First-principles data

ZnSnO₃ (zinc metastannate) (space group R3m, No. 160) by rev-vdW-DF2 -> lowest zone-center optical phonon frequency (negative if imaginary) 116.6 cm-1
Cd5Se4Te (space group C2/m) by PET-OMat-S (machine-learned potential) -> bulk modulus B 53 GPa
Al₂BaO₆Zr (space group P4/mmm, No. 123) by PBEsol -> directionally averaged hole effective mass (harmonic mean) 1.989 mₑ
HfZrO4 (space group P-4m2) by PBE -> lowest zone-center optical phonon frequency (negative if imaginary) 54.32 cm-1, ε_∞ (isotropic average) 5.256
O₆PbSc₂Sn (space group R3̄, No. 148) by HSE06 -> computed direct band gap 4.565 eV
Sn2SSe3 (space group P3m1), -2.25% biaxial strain in the (0001) plane by PBE+D3(BJ) -> conduction-band effective mass 0.30 mₑ
Ge₂O₈SiSn (space group C2/m, No. 12), under biaxial strain of +3% in the (001) plane, other dimensions fixed by LDA -> directionally averaged hole effective mass (harmonic mean) 1.435 mₑ, elastic strain energy 30.13 meV per atom, average in-plane stress (tensile positive) 16.12 GPa
Pd2Ag7Cu3Sn4 (space group Pm), -1.2% uniaxial strain along [001] by PBE -> N(E) within ~0.4 eV of E_F 0.311 states/eV per atom
AuCs₂I₆P (space group P4/mmm, No. 123) by r2SCAN -> average volume per atom 39.1 A^3/atom
TiSi5N8 (space group I-4) by GLLB-SC -> computed direct band gap 4.489 eV
MgGeN₂ (magnesium germanium nitride) (space group R3m, No. 160), (0001) plane strained biaxially by +1.6% by PBEsol -> lowest zone-center optical phonon frequency (negative if imaginary) 156.2 cm-1
low-temperature lithium arsenate, -1.2% strain applied along the [001] axis by PET-OMAD-S (machine-learned potential) -> elastic strain energy 0.476 meV per atom, tension-positive uniaxial stress -1.208 GPa